Relaxed structures from a DFT study of interstitial Zn at the Frank partial of vacancy type in Si (Fd-3m)

They can include metastable forms and reference structures, such as a clean host or a free molecule. Learned potentials proposed many of the starting structures, and made any amorphous part.

The defect in the dipole's cell (Si616Zn, charge +2, net moment 0.5 μB), relaxed in r2SCAN:
617
Lattice="21.269 -20.057 -2.2998 19.0102 20.057 1.6686 0 0 15.3992" pbc="T T T"
Si 31.865 -7.09 -0.56
Si 34.042 -6.091 -0.595
Si 34.062 -3.703 -0.628
Si 29.557 -3.318 -0.645
Si 36.282 -2.802 -0.623
Si 22.989 -13.395 -0.36
Si 23.016 -11.046 -0.365
Si 29.711 -10.618 -0.449
Si 25.245 -10.186 -0.395
Si 25.271 -7.834 -0.397
Si 20.74 -7.293 -0.358
Si 27.462 -6.862 -0.44
Si 20.73 -4.986 -0.353
Si 27.473 -4.503 -0.432
Si 22.933 -4.214 -0.363
Si 18.597 -1.136 -0.366
Si 18.432 -17.282 -0.335
Si 20.705 -16.528 -0.345
Si 20.732 -14.178 -0.339
Si 16.203 -13.281 -0.299
Si 16.208 -10.925 -0.292
Si 18.489 -10.325 -0.328
Si 18.5 -8.007 -0.337
Si 14.018 -6.87 -0.293
Si 14.032 -4.537 -0.33
Si 16.339 -4.167 -0.345
Si 22.749 -1.933 -0.295
Si 11.756 -9.693 -0.192
Si 11.725 -7.307 -0.161
Si 24.862 -1.11 -0.233
Si 7.349 -6.036 -0.081
Si 24.85 1.159 -0.107
Si 7.384 -3.624 -0.041
Si 9.655 -2.88 -0.046
Si 2.815 -0.382 0.043
Si 27.149 1.39 0
Si 7.306 0.439 0.13
Si 9.543 -0.349 0.244
Si 30.82 -0.362 0.998
Zn 29.453 1.56 1.118
Si 33.106 -0.552 1.194
Si 30.729 -3.946 1.323
Si 32.954 -2.969 1.316
Si 13.175 -1.364 1.278
Si 39.7 -0.384 1.304
Si 37.451 0.388 1.281
Si 30.721 -6.37 1.37
Si 15.453 -1.139 1.432
Si 30.595 3.551 1.443
Si 32.935 3.73 1.376
Si 32.942 6.14 1.414
Si 26.364 -13.269 1.538
Si 26.39 -10.897 1.526
Si 28.574 -9.908 1.484
Si 28.608 -7.525 1.478
Si 24.117 -7.157 1.538
Si 26.311 -3.911 1.528
Si 15.433 1.127 1.53
Si 28.535 7.422 1.501
Si 28.507 9.795 1.525
Si 21.855 -17.29 1.578
Si 24.113 -16.494 1.57
Si 17.313 -14.119 1.616
Si 24.134 -14.133 1.562
Si 19.591 -13.424 1.592
Si 19.617 -11.084 1.593
Si 21.872 -10.324 1.565
Si 15.115 -10.072 1.643
Si 21.89 -7.991 1.563
Si 15.108 -7.73 1.628
Si 17.4 -7.233 1.592
Si 17.418 -4.934 1.581
Si 24.112 -4.829 1.553
Si 19.639 -4.224 1.575
Si 12.961 -3.65 1.594
Si 19.61 -1.918 1.568
Si 21.754 -1.145 1.63
Si 17.541 1.947 1.605
Si 26.256 6.932 1.616
Si 24.074 10.99 1.618
Si 24.088 13.351 1.627
Si 12.84 -10.609 1.718
Si 26.039 -1.624 1.693
Si 21.715 1.156 1.677
Si 17.359 4.226 1.68
Si 23.941 4.206 1.665
Si 12.772 4.408 1.74
Si 26.242 4.594 1.651
Si 19.557 5.007 1.671
Si 19.545 7.313 1.677
Si 14.99 7.794 1.714
Si 21.781 8.045 1.658
Si 15.024 10.153 1.715
Si 21.795 10.363 1.652
Si 17.248 11.035 1.687
Si 17.279 13.388 1.683
Si 19.531 14.185 1.664
Si 19.559 16.535 1.67
Si 21.831 17.292 1.662
Si 8.403 -6.971 1.83
Si 10.653 -6.356 1.79
Si 10.656 -3.94 1.838
Si 23.859 1.934 1.796
Si 12.802 6.785 1.755
Si 10.565 10.566 1.766
Si 3.97 -3.549 1.912
Si 6.24 -2.796 1.901
Si 3.988 2.798 1.945
Si 10.689 3.138 1.932
Si 6.225 3.654 1.935
Si 6.235 6.045 1.909
Si 8.415 7.039 1.876
Si 6.19 -0.386 2.03
Si 3.952 0.407 1.98
Si 27.681 0.033 2.082
Si 10.561 0.678 2.225
Si 29.708 -0.886 2.972
Si 12.602 -0.118 3.146
Si 36.283 -2.804 3.232
Si 36.324 -0.405 3.199
Si 34.089 0.392 3.158
Si 31.863 -7.089 3.299
Si 34.043 -6.095 3.272
Si 34.065 -3.708 3.259
Si 29.556 -3.304 3.275
Si 34.022 2.819 3.28
Si 36.294 3.568 3.263
Si 29.711 -10.617 3.405
Si 27.461 -6.855 3.418
Si 27.474 -4.494 3.444
Si 16.452 -1.896 3.377
Si 14.224 1.579 3.449
Si 31.872 7.065 3.363
Si 18.432 -17.28 3.514
Si 20.705 -16.527 3.505
Si 20.734 -14.177 3.512
Si 22.99 -13.394 3.491
Si 23.018 -11.044 3.486
Si 18.478 -10.339 3.523
Si 25.246 -10.184 3.457
Si 18.495 -8.018 3.514
Si 25.272 -7.831 3.457
Si 20.736 -7.299 3.493
Si 20.728 -4.991 3.497
Si 14.032 -4.537 3.521
Si 16.34 -4.166 3.505
Si 22.931 -4.217 3.489
Si 18.597 -1.136 3.483
Si 18.554 1.165 3.531
Si 29.582 4.211 3.458
Si 29.595 6.57 3.46
Si 25.168 7.789 3.549
Si 25.164 10.133 3.537
Si 27.433 10.706 3.472
Si 16.182 -13.316 3.551
Si 16.195 -10.951 3.558
Si 14.018 -6.869 3.559
Si 22.763 -1.934 3.555
Si 24.874 -1.106 3.631
Si 20.698 1.939 3.594
Si 27.312 3.711 3.579
Si 13.976 3.864 3.641
Si 20.651 4.245 3.592
Si 16.163 4.815 3.615
Si 22.865 4.972 3.592
Si 16.16 7.141 3.632
Si 22.882 7.27 3.581
Si 18.383 7.993 3.607
Si 18.401 10.326 3.608
Si 13.882 10.865 3.646
Si 20.652 11.1 3.582
Si 13.912 13.24 3.636
Si 20.678 13.439 3.584
Si 16.133 14.126 3.611
Si 22.953 14.146 3.56
Si 16.155 16.49 3.604
Si 18.41 17.296 3.597
Si 11.756 -9.692 3.663
Si 11.726 -7.307 3.691
Si 24.874 1.164 3.729
Si 11.665 7.473 3.692
Si 11.704 9.861 3.688
Si 7.349 -6.037 3.771
Si 7.383 -3.624 3.809
Si 9.655 -2.88 3.804
Si 9.556 6.311 3.801
Si 2.814 -0.382 3.893
Si 0.566 0.39 3.869
Si 27.162 1.401 3.898
Si 7.361 2.872 3.864
Si 9.544 3.884 3.851
Si 7.307 0.441 3.98
Si 9.543 -0.348 4.094
Si 30.734 0.327 4.889
Si 32.966 -0.453 5.043
Si 13.175 -1.363 5.127
Si 37.456 0.391 5.134
Si 30.727 -6.373 5.233
Si 30.743 -3.955 5.196
Si 32.909 -2.898 5.157
Si 39.702 -0.383 5.156
Si 30.611 2.932 5.207
Si 32.883 3.663 5.22
Si 28.574 -9.904 5.338
Si 28.611 -7.519 5.334
Si 15.453 -1.139 5.281
Si 32.915 6.089 5.262
Si 21.854 -17.289 5.428
Si 24.113 -16.492 5.42
Si 24.135 -14.131 5.413
Si 19.589 -13.425 5.441
Si 26.364 -13.267 5.389
Si 19.617 -11.085 5.443
Si 26.391 -10.894 5.377
Si 21.871 -10.322 5.416
Si 21.891 -7.989 5.414
Si 17.393 -7.241 5.442
Si 24.118 -7.149 5.39
Si 17.414 -4.941 5.43
Si 24.113 -4.821 5.407
Si 19.635 -4.229 5.424
Si 26.301 -3.877 5.387
Si 12.961 -3.65 5.444
Si 19.61 -1.922 5.414
Si 15.436 1.127 5.377
Si 28.526 7.448 5.394
Si 28.503 9.813 5.398
Si 17.311 -14.125 5.467
Si 15.105 -10.09 5.491
Si 15.102 -7.745 5.477
Si 21.755 -1.15 5.477
Si 21.714 1.151 5.526
Si 17.545 1.947 5.452
Si 17.359 4.225 5.53
Si 23.94 4.196 5.517
Si 26.239 4.584 5.507
Si 19.557 5.006 5.521
Si 26.254 6.923 5.471
Si 19.545 7.312 5.528
Si 21.781 8.044 5.51
Si 21.795 10.363 5.503
Si 17.248 11.036 5.537
Si 24.074 10.989 5.47
Si 17.278 13.388 5.534
Si 24.087 13.35 5.478
Si 19.531 14.185 5.514
Si 19.559 16.535 5.52
Si 21.83 17.293 5.512
Si 12.829 -10.635 5.566
Si 10.652 -6.356 5.641
Si 26.08 -1.583 5.556
Si 23.858 1.922 5.632
Si 12.772 4.408 5.59
Si 12.802 6.785 5.605
Si 14.99 7.794 5.565
Si 15.024 10.153 5.567
Si 10.565 10.568 5.62
Si 8.402 -6.966 5.686
Si 10.656 -3.939 5.688
Si 6.238 -2.792 5.749
Si 8.415 7.039 5.728
Si 3.97 -3.547 5.762
Si 3.951 0.408 5.83
Si 3.988 2.799 5.795
Si 10.689 3.139 5.782
Si 6.225 3.655 5.786
Si 6.235 6.045 5.761
Si 6.189 -0.384 5.879
Si 27.693 0.124 5.878
Si 10.562 0.679 6.074
Si 29.73 -0.686 6.783
Si 36.313 -0.402 7.042
Si 12.604 -0.116 6.995
Si 34.075 0.396 6.993
Si 34.037 -6.069 7.114
Si 34.046 -3.67 7.09
Si 29.588 -3.162 7.088
Si 36.277 -2.798 7.079
Si 34.022 2.815 7.125
Si 36.293 3.566 7.114
Si 31.868 -7.089 7.154
Si 16.451 -1.899 7.226
Si 29.616 3.983 7.191
Si 29.615 6.414 7.246
Si 31.862 7.03 7.205
Si 22.991 -13.389 7.34
Si 23.022 -11.038 7.335
Si 29.713 -10.616 7.256
Si 25.252 -10.17 7.306
Si 25.284 -7.811 7.306
Si 20.731 -7.303 7.343
Si 27.475 -6.811 7.266
Si 20.722 -4.996 7.347
Si 27.506 -4.433 7.282
Si 22.922 -4.222 7.339
Si 18.596 -1.139 7.329
Si 14.229 1.579 7.297
Si 27.43 10.713 7.333
Si 18.43 -17.28 7.364
Si 20.704 -16.526 7.356
Si 20.734 -14.176 7.361
Si 16.179 -13.321 7.4
Si 16.192 -10.957 7.408
Si 18.475 -10.342 7.372
Si 18.491 -8.023 7.364
Si 14.014 -6.877 7.407
Si 14.029 -4.543 7.369
Si 16.336 -4.17 7.353
Si 22.754 -1.942 7.405
Si 18.553 1.162 7.38
Si 20.697 1.936 7.443
Si 27.315 3.679 7.427
Si 20.65 4.242 7.443
Si 22.865 4.966 7.442
Si 22.881 7.266 7.432
Si 25.167 7.783 7.401
Si 25.164 10.129 7.388
Si 20.65 11.101 7.432
Si 20.677 13.44 7.434
Si 22.951 14.147 7.41
Si 18.411 17.296 7.449
Si 11.754 -9.705 7.508
Si 11.722 -7.316 7.538
Si 24.863 -1.119 7.473
Si 13.977 3.863 7.49
Si 16.164 4.813 7.464
Si 16.16 7.14 7.482
Si 11.665 7.472 7.543
Si 18.383 7.993 7.456
Si 11.705 9.86 7.54
Si 18.4 10.325 7.457
Si 13.883 10.861 7.501
Si 13.914 13.235 7.494
Si 16.134 14.125 7.463
Si 16.157 16.49 7.457
Si 7.345 -6.024 7.618
Si 24.842 1.147 7.58
Si 7.381 -3.616 7.658
Si 9.655 -2.878 7.653
Si 2.815 -0.381 7.744
Si 0.566 0.391 7.721
Si 27.119 1.386 7.741
Si 7.361 2.872 7.714
Si 9.544 3.883 7.701
Si 9.557 6.31 7.652
Si 7.307 0.44 7.83
Si 9.543 -0.348 7.943
Si 30.735 0.357 8.771
Si 32.966 -0.439 8.893
Si 30.734 -3.908 9.018
Si 32.91 -2.88 9.009
Si 13.176 -1.364 8.975
Si 39.696 -0.383 9.005
Si 37.447 0.391 8.981
Si 30.72 -6.344 9.069
Si 15.454 -1.14 9.13
Si 30.613 2.91 9.077
Si 32.881 3.655 9.069
Si 32.914 6.078 9.111
Si 26.365 -13.264 9.237
Si 26.392 -10.89 9.225
Si 28.574 -9.896 9.183
Si 28.612 -7.507 9.177
Si 24.119 -7.147 9.237
Si 26.307 -3.872 9.228
Si 15.437 1.126 9.228
Si 28.546 7.365 9.194
Si 28.513 9.759 9.223
Si 21.854 -17.289 9.278
Si 24.113 -16.492 9.27
Si 17.31 -14.125 9.317
Si 24.136 -14.13 9.261
Si 19.589 -13.425 9.291
Si 19.616 -11.085 9.291
Si 21.872 -10.321 9.264
Si 15.103 -10.091 9.34
Si 21.891 -7.989 9.262
Si 15.1 -7.746 9.326
Si 17.391 -7.242 9.291
Si 17.41 -4.943 9.279
Si 24.117 -4.82 9.252
Si 19.63 -4.23 9.274
Si 12.961 -3.65 9.292
Si 19.604 -1.924 9.264
Si 21.747 -1.152 9.324
Si 17.548 1.945 9.303
Si 26.259 6.91 9.317
Si 24.071 10.99 9.317
Si 24.087 13.352 9.326
Si 12.828 -10.637 9.415
Si 26.067 -1.583 9.404
Si 21.703 1.149 9.38
Si 17.359 4.223 9.379
Si 23.946 4.187 9.363
Si 12.773 4.404 9.439
Si 26.249 4.572 9.351
Si 19.555 5.004 9.37
Si 19.544 7.311 9.377
Si 14.992 7.791 9.416
Si 21.778 8.044 9.357
Si 15.026 10.15 9.419
Si 21.793 10.363 9.351
Si 17.249 11.035 9.387
Si 17.28 13.388 9.384
Si 19.532 14.185 9.364
Si 19.559 16.535 9.371
Si 21.831 17.293 9.362
Si 8.402 -6.966 9.518
Si 10.652 -6.356 9.486
Si 10.656 -3.94 9.536
Si 23.846 1.915 9.484
Si 12.804 6.781 9.454
Si 10.567 10.568 9.473
Si 3.97 -3.548 9.612
Si 6.239 -2.793 9.601
Si 3.988 2.799 9.645
Si 10.69 3.136 9.632
Si 6.225 3.655 9.636
Si 6.235 6.046 9.611
Si 8.416 7.04 9.579
Si 6.19 -0.385 9.73
Si 27.685 0.118 9.716
Si 3.952 0.408 9.68
Si 10.562 0.677 9.924
Si 29.718 -0.692 10.636
Si 12.604 -0.119 10.845
Si 34.073 0.396 10.847
Si 34.047 -3.67 10.936
Si 29.588 -3.168 10.936
Si 36.278 -2.798 10.929
Si 36.312 -0.402 10.895
Si 31.87 -7.093 10.979
Si 34.038 -6.069 10.96
Si 34.02 2.815 10.978
Si 36.291 3.566 10.966
Si 29.713 -10.618 11.099
Si 27.476 -6.813 11.113
Si 27.504 -4.435 11.127
Si 16.451 -1.896 11.076
Si 14.227 1.577 11.147
Si 29.616 3.981 11.053
Si 29.614 6.412 11.095
Si 31.861 7.029 11.051
Si 27.43 10.712 11.149
Si 18.43 -17.278 11.216
Si 20.704 -16.525 11.206
Si 20.735 -14.175 11.21
Si 22.992 -13.389 11.189
Si 23.022 -11.037 11.184
Si 18.476 -10.341 11.221
Si 25.252 -10.17 11.154
Si 18.491 -8.021 11.212
Si 25.284 -7.812 11.153
Si 20.731 -7.303 11.191
Si 20.72 -4.996 11.194
Si 14.031 -4.538 11.219
Si 16.338 -4.167 11.204
Si 22.921 -4.224 11.183
Si 18.596 -1.137 11.18
Si 18.553 1.163 11.236
Si 25.166 7.787 11.24
Si 25.164 10.132 11.231
Si 16.179 -13.319 11.25
Si 16.193 -10.954 11.257
Si 14.016 -6.87 11.255
Si 22.745 -1.945 11.253
Si 24.852 -1.123 11.32
Si 20.696 1.937 11.299
Si 27.316 3.672 11.279
Si 13.977 3.862 11.341
Si 20.65 4.243 11.291
Si 16.164 4.811 11.314
Si 22.865 4.967 11.283
Si 16.161 7.137 11.332
Si 22.882 7.266 11.277
Si 18.383 7.992 11.306
Si 18.401 10.325 11.307
Si 13.882 10.868 11.346
Si 20.651 11.101 11.281
Si 13.912 13.246 11.335
Si 20.678 13.439 11.284
Si 16.134 14.128 11.311
Si 22.952 14.147 11.259
Si 16.152 16.493 11.304
Si 18.408 17.297 11.297
Si 11.754 -9.694 11.354
Si 11.725 -7.309 11.386
Si 24.842 1.144 11.43
Si 11.668 7.467 11.39
Si 11.71 9.852 11.385
Si 7.349 -6.037 11.465
Si 7.384 -3.624 11.507
Si 9.655 -2.88 11.503
Si 9.558 6.307 11.5
Si 2.815 -0.381 11.592
Si 0.567 0.391 11.568
Si 27.121 1.374 11.585
Si 7.361 2.871 11.563
Si 9.545 3.881 11.55
Si 7.307 0.439 11.68
Si 9.543 -0.349 11.793
Si 30.72 0.326 12.632
Si 32.961 -0.452 12.742
Si 30.748 -3.966 12.841
Si 13.176 -1.364 12.827
Si 37.457 0.392 12.826
Si 30.732 -6.382 12.904
Si 32.909 -2.898 12.863
Si 39.702 -0.383 12.853
Si 32.88 3.659 12.92
Si 28.574 -9.907 13.029
Si 28.612 -7.523 13.02
Si 15.454 -1.14 12.982
Si 30.607 2.93 12.956
Si 32.912 6.086 12.962
Si 28.526 7.443 13.001
Si 21.855 -17.29 13.127
Si 24.114 -16.493 13.119
Si 24.135 -14.132 13.111
Si 19.59 -13.425 13.14
Si 26.364 -13.268 13.086
Si 19.617 -11.084 13.14
Si 26.391 -10.895 13.073
Si 21.872 -10.323 13.113
Si 21.89 -7.99 13.111
Si 17.397 -7.235 13.14
Si 24.117 -7.153 13.085
Si 17.416 -4.936 13.129
Si 24.109 -4.825 13.097
Si 19.637 -4.225 13.124
Si 26.297 -3.889 13.072
Si 12.961 -3.65 13.143
Si 19.606 -1.919 13.115
Si 15.433 1.126 13.079
Si 28.502 9.809 13.052
Si 17.312 -14.12 13.167
Si 15.112 -10.076 13.188
Si 15.105 -7.733 13.174
Si 26.052 -1.6 13.246
Si 21.749 -1.147 13.174
Si 21.713 1.154 13.236
Si 17.542 1.945 13.155
Si 17.359 4.224 13.23
Si 23.941 4.2 13.21
Si 26.24 4.593 13.183
Si 19.557 5.005 13.219
Si 26.255 6.931 13.16
Si 19.546 7.312 13.227
Si 21.781 8.044 13.205
Si 21.795 10.362 13.2
Si 17.249 11.035 13.236
Si 24.074 10.99 13.165
Si 17.279 13.388 13.232
Si 24.088 13.351 13.175
Si 19.532 14.185 13.213
Si 19.559 16.535 13.219
Si 21.83 17.293 13.211
Si 12.836 -10.615 13.262
Si 10.653 -6.356 13.337
Si 23.859 1.926 13.335
Si 12.773 4.405 13.29
Si 12.804 6.782 13.304
Si 14.991 7.791 13.263
Si 15.026 10.15 13.263
Si 10.568 10.564 13.31
Si 8.404 -6.971 13.375
Si 10.656 -3.94 13.386
Si 6.24 -2.796 13.449
Si 8.416 7.038 13.425
Si 3.97 -3.549 13.461
Si 3.952 0.407 13.529
Si 3.988 2.798 13.494
Si 10.689 3.136 13.482
Si 6.225 3.654 13.484
Si 6.235 6.045 13.458
Si 6.19 -0.387 13.579
Si 27.686 0.081 13.557
Si 10.561 0.677 13.774
Si 29.694 -0.918 14.384
Si 36.324 -0.404 14.736
Si 12.602 -0.119 14.695
Si 34.087 0.393 14.68
Si 34.015 2.819 14.828
Si 36.29 3.568 14.819
Si 29.582 4.19 14.835
Si 16.452 -1.896 14.928
Si 29.588 6.557 14.901
Si 31.867 7.057 14.897
Si 14.224 1.578 14.998
Si 27.433 10.706 15.011
Si 18.55 1.164 15.084
Si 20.693 1.94 15.147
Si 27.309 3.726 15.117
Si 20.651 4.246 15.142
Si 22.866 4.972 15.136
Si 22.883 7.27 15.128
Si 25.168 7.791 15.093
Si 25.164 10.135 15.084
Si 20.652 11.1 15.13
Si 20.678 13.439 15.133
Si 22.953 14.146 15.109
Si 18.411 17.296 15.146
Si 13.976 3.863 15.191
Si 16.164 4.814 15.164
Si 16.16 7.141 15.181
Si 11.665 7.472 15.24
Si 18.383 7.993 15.156
Si 11.705 9.86 15.233
Si 18.401 10.325 15.156
Si 13.883 10.862 15.191
Si 13.914 13.236 15.177
Si 16.134 14.125 15.16
Si 16.156 16.49 15.152
Si 9.557 6.31 15.349
Si 0.567 0.39 15.418
Si 7.361 2.871 15.413
Si 9.544 3.883 15.4
